{"compound": "amorphous HfO2 surface with an OH density of 6.7 nm⁻²", "system": "reaction [C5H7O2]* + HfCpCl3 → Cl* + [C5H7O2]Hf(C5H5)Cl2* (HfCpCl3 = trichloro(cyclopentadienyl)hafnium) at a full inhibitor layer of acetylacetone (enol) (bound by Hacac + OH* → C5H7O2* + H2O; 3.3 per nm²), less one molecule per cell,, surface cell area 1.19 nm², p = 10 Pa", "method": "transition-state theory on ωB97M-V//r2SCAN+rVV10", "remark": "not checked against measurements; a higher saddle may lie on the way; an unconfirmed saddle; one patch of a glass that a learned potential made; with estimated vibrations", "log10 of the rate constant from the adsorbed state in s⁻¹ at 250 °C": 3.9}
{"compound": "β-Si3N4(0001) with 6.0 OH and 6.0 NH per nm², carrying the product of O-H* + Mo(MeCp)(CO)2(NO) → O-Mo(CO)2(NO)* + MeCpH", "system": "reaction Mo(CO)2(NO)* + H2 → MoH(CO)2(NO)* + H* (with that H on an atom that held the fragment), 1.50 nm² cell, gas at 10 Pa", "method": "transition-state theory on HSE06-D3(BJ)//r2SCAN+rVV10", "remark": "not checked against measurements; the precursor's own reaction is doubtful; the slab has a lower form; with estimated vibrations", "log10 of the rate constant from the adsorbed state in s⁻¹ at 250 °C": 2.9}
{"compound": "amorphous SiO2 surface with an OH density of 4.1 nm⁻²", "system": "reaction Ru(PhEt)(Et-chd) → Ru(PhEt)* + Et-chd (Ru(PhEt)(Et-chd) = (1-ethyl-1,4-cyclohexadiene)(ethylbenzene)ruthenium) at a full inhibitor layer of (dimethylamino)trimethylsilane (bound by SiMe3(NMe2) + H* → SiC3H9* + C2H7N; 2.8 per nm²), surface cell area 1.45 nm², p = 10 Pa", "method": "transition-state theory on r2SCAN+rVV10", "remark": "not checked against measurements; a higher saddle may lie on the way; crowded by its periodic images; from a constrained structure, not a true saddle; one patch of a glass that a learned potential made; the constraint may raise the top; the slab has a lower form; the true top may be higher; with estimated vibrations", "log10 of the rate constant from the adsorbed state in s⁻¹ at 250 °C": -24.2}
{"compound": "clean (111) facet of Cu", "system": "reaction Si2Cl6 → Si2Cl5* + Cl* at a full inhibitor layer of aniline (bound by aniline → C6H6N* + ½ H2; 5.4 per nm²), surface cell area 1.48 nm², p = 10 Pa", "method": "transition-state theory on rev-vdW-DF2//r2SCAN+rVV10", "remark": "not checked against measurements; a surface atom is drawn up, over an unknown barrier; from a constrained structure, not a true saddle; its electronic state is in doubt; with estimated vibrations", "log10 of the rate constant from the adsorbed state in s⁻¹ at 400 °C": -16.3}
{"compound": "pristine (100) surface of TiN", "system": "reaction Y(MeCp)3 → C18H20Y* + H* (by C-H scission, with the H going to the surface's N; Y(MeCp)3 = tris(methylcyclopentadienyl)yttrium), surface cell area 1.16 nm², p = 10 Pa", "method": "transition-state theory on rev-vdW-DF2//r2SCAN+rVV10", "remark": "this method missed its lab check on sticking probabilities; with estimated vibrations", "log10 of the rate constant from the adsorbed state in s⁻¹ at 250 °C": 1.6}
{"compound": "Si(110), with one H on each top Si atom", "system": "reaction Si-H* + MoOCl4 → Si-(MoOCl4·H)*, 1.25 nm² cell, gas at 10 Pa", "method": "transition-state theory on rev-vdW-DF2//r2SCAN+rVV10", "remark": "this method missed its lab check on sticking probabilities; an electron probably moves on adsorption; the path was followed in a higher electronic state; with estimated vibrations", "log10 of the rate constant from the adsorbed state in s⁻¹ at 250 °C": 3.8}
{"compound": "hydroxylated rutile SnO2(110) with terminal and bridging OH at 4.7 and 4.7 per nm² respectively", "system": "reaction O-[C3H9Si]* + MoO2Cl2 → O-MoO2Cl* + [C3H9Si]Cl at a full inhibitor layer of (dimethylamino)trimethylsilane (bound by SiMe3(NMe2) + H* → SiC3H9* + C2H7N; 2.3 per nm²), surface cell area 1.29 nm², p = 10 Pa", "method": "transition-state theory on rev-vdW-DF2//r2SCAN+rVV10", "remark": "not checked against measurements; an unconfirmed saddle; sensitive to the slab's thickness; with estimated vibrations", "log10 of the rate constant from the adsorbed state in s⁻¹ at 400 °C": -4.5}
{"compound": "clean (0001) facet of Ru", "system": "reaction [C8H17S]* + Ru(tmm)(CO)3 → [C8H17S]Ru(tmm)(CO)2* + CO (Ru(tmm)(CO)3 = tricarbonyl(trimethylenemethane)ruthenium) at a full inhibitor layer of 1-octanethiol (bound by OctSH → C8H17S* + ½ H2; 5.7 per nm²), less one molecule per cell,, surface cell area 1.57 nm², p = 10 Pa", "method": "transition-state theory on rev-vdW-DF2//r2SCAN+rVV10", "remark": "not checked against measurements; from a constrained structure, not a true saddle; the reference layer relaxed to a lower form; the top may be a constrained point on the way into the layer; with estimated vibrations", "log10 of the rate constant from the adsorbed state in s⁻¹ at 250 °C": -1.4}
{"compound": "clean (110) facet of W", "system": "reaction [C2H5O]* + Mo(cht)(CO)3 → [C2H5O]Mo(cht)(CO)2* + CO (Mo(cht)(CO)3 = tricarbonyl(cycloheptatriene)molybdenum) at a full inhibitor layer of ethanol (bound by EtOH → C2H5O* + ½ H2; 6.7 per nm²), less one molecule per cell,, surface cell area 1.48 nm², p = 10 Pa", "method": "transition-state theory on rev-vdW-DF2//r2SCAN+rVV10", "remark": "not checked against measurements; from a constrained structure, not a true saddle; other bonds change too; the reference layer relaxed to a lower form; the top is only an upper limit; the top may be a constrained point on the way into the layer; with estimated vibrations", "log10 of the rate constant from the adsorbed state in s⁻¹ at 250 °C": -6.4}
{"compound": "wurtzite-type CoO(0001) surface with a bridging OH coverage of 5.7 nm⁻² (model of the native oxide of Co)", "system": "reaction Ru(tmm)(CO)3 → C7H5O3Ru* + H* (by C-H scission; Ru(tmm)(CO)3 = tricarbonyl(trimethylenemethane)ruthenium) at a full inhibitor layer of butanethiol (bound by BuSH + OH* → C4H9S* + H2O; 5.7 per nm²), surface cell area 1.40 nm², p = 10 Pa", "method": "transition-state theory on HSE06-D3(BJ)//r2SCAN+rVV10", "remark": "not checked against measurements; a structure isn't fully relaxed; from a constrained structure, not a true saddle; with estimated vibrations", "log10 of the rate constant from the adsorbed state in s⁻¹ at 250 °C": -53.0}
{"compound": "O-Mo(PhEt)(PhEt·H)*-modified a-Ta2O5 (4.7 OH per square nanometre), the chemisorbed product of O-H* + Mo(PhEt)2 → O-Mo(PhEt)(PhEt·H)*", "system": "reaction Mo(PhEt)(PhEt·H)* + H2 → MoH(PhEt)(PhEt·H)* + H* (with that H on an atom that held the fragment), surface cell area 1.27 nm², p = 10 Pa", "method": "transition-state theory on optB88-vdW//r2SCAN+rVV10", "remark": "not checked against measurements; a higher saddle may lie on the way; a lower path may exist; includes a rearrangement of the surface; one patch of a glass that a learned potential made; the adsorbed and transition states count from slightly different forms of the surface; the precursor's own reaction is doubtful; the reference surface isn't in its lowest form; the slab has a lower form; the surface rearranged as it relaxed; with estimated vibrations", "log10 of the rate constant from the adsorbed state in s⁻¹ at 250 °C": 0.1}
{"compound": "amorphous Al2O3 surface with an OH density of 7.2 nm⁻²", "system": "reaction Ru(cymene)(chd) → Ru(cymene)* + chd (Ru(cymene)(chd) = (1,3-cyclohexadiene)(p-cymene)ruthenium), surface cell area 1.11 nm², p = 10 Pa", "method": "transition-state theory on ωB97M-V//r2SCAN+rVV10", "remark": "r2SCAN+rVV10 missed its lab check on sticking probabilities; a lower path may exist; crowded by its periodic images; includes a surface proton's move; one patch of a glass that a learned potential made; the products lie above the transition state; the saddle may be that of another motion; the slab has a lower form", "log10 of the rate constant from the adsorbed state in s⁻¹ at 250 °C": -2.9}
{"compound": "amorphous MoO3 with 4.1 OH per nm² (a model of molybdenum's native oxide)", "system": "reaction O-[C5H5N]* + MoO2Cl2 → O-MoOCl2(O[C5H5N])* at a full inhibitor layer of pyridine (bound by pyridine → C5H4N* + H*; 2.0 per nm²), less one molecule per cell,, 1.46 nm² cell, gas at 10 Pa", "method": "transition-state theory on HSE06-D3(BJ)//r2SCAN+rVV10", "remark": "not checked against measurements; a lower path may exist; a structure isn't fully relaxed; from a constrained structure, not a true saddle; its electronic state is in doubt; one patch of a glass that a learned potential made; with estimated vibrations", "log10 of the rate constant from the adsorbed state in s⁻¹ at 400 °C": -9.2}
{"compound": "clean (110) facet of Mo", "system": "reaction Mo(PhEt)2 → Mo(PhEt)* + PhEt* (Mo(PhEt)2 = bis(ethylbenzene)molybdenum) at a full inhibitor layer of butylphosphonic acid (bound by BuPO3H2 → PC4H10O3* + ½ H2; 5.9 per nm²), less one molecule per cell,, surface cell area 1.54 nm², p = 10 Pa", "method": "transition-state theory on rev-vdW-DF2//r2SCAN+rVV10", "remark": "not checked against measurements; a structure isn't fully relaxed; a surface atom is drawn up, over an unknown barrier; from a constrained structure, not a true saddle; its electronic state is in doubt; the inhibitors move aside, over an unknown barrier; the reference layer relaxed to a lower form; with estimated vibrations", "log10 of the rate constant from the adsorbed state in s⁻¹ at 250 °C": -71.9}
{"compound": "disordered RuO2 layer on Ru(0001), with 3.8 OH per nm² (a model of ruthenium's native oxide)", "system": "reaction Ti(NMe2)4 → Ti(NMe2)3* + NMe2* (Ti(NMe2)4 = tetrakis(dimethylamido)titanium), 1.57 nm² cell, gas at 10 Pa", "method": "transition-state theory on rev-vdW-DF2//r2SCAN+rVV10", "remark": "this method missed its lab check on sticking probabilities; includes a change of the surface's moments; includes a rearrangement of the surface; its electronic state is in doubt; one patch of a glass that a learned potential made; other bonds change too; with estimated vibrations", "log10 of the rate constant from the adsorbed state in s⁻¹ at 250 °C": -2.2}
{"compound": "amorphous WO3 with 4.1 OH per nm² (a model of tungsten's native oxide)", "system": "reaction Ru(PhEt)(Et-chd) → C16H21Ru* + H* (by C-H scission; Ru(PhEt)(Et-chd) = (1-ethyl-1,4-cyclohexadiene)(ethylbenzene)ruthenium), 1.46 nm² cell, gas at 10 Pa", "method": "transition-state theory on HSE06-D3(BJ)//r2SCAN+rVV10", "remark": "r2SCAN+rVV10 missed its lab check on sticking probabilities; a lower path may exist; an electron probably moves on adsorption; crowded by its periodic images; its electronic state is in doubt; one patch of a glass that a learned potential made; the adsorbed molecule is an ion; the path was followed in a higher electronic state; with estimated vibrations", "log10 of the rate constant from the adsorbed state in s⁻¹ at 250 °C": 0.3}
{"compound": "hydroxylated monoclinic ZrO2(-111), with 4.5 bridging OH per nm², carrying the product of O-H* + Mo(NtBu)2(NMe2)2 → O-Mo(NtBu)2(NMe2)* + HNMe2", "system": "reaction Mo(NtBu)2(NMe2)* + H2 → MoH(NtBu)(NHtBu)(NMe2)*, surface cell area 1.33 nm², p = 10 Pa", "method": "transition-state theory on HSE06-D3(BJ)//r2SCAN+rVV10", "remark": "not checked against measurements; with estimated vibrations", "log10 of the rate constant from the adsorbed state in s⁻¹ at 250 °C": -5.8}